Computed values

According to RPBE at r2SCAN's lattice, the complex formed by carbon substituting for nitrogen and phosphorus substituting for silicon in sinoite (Si₂N₂O) (q = +1, point group C1) has a P–O bond length at the defect of 1.579 Å and a C–P bond length at the defect of 1.736 Å.